First-principles data

crystal, symmetry, system, functional, remark, binding energy Eb (positive values indicate an attractive interaction) [eV]
Cu, Fm-3m, "B-H pair (interstitial B and interstitial H), 108-site supercell, 5.08 Å apart, sharing no host neighbours, B beside 6 Cu, H beside 6 Cu", r2SCAN, not checked against measurements; the lone B has another site of nearly the same energy, 0.000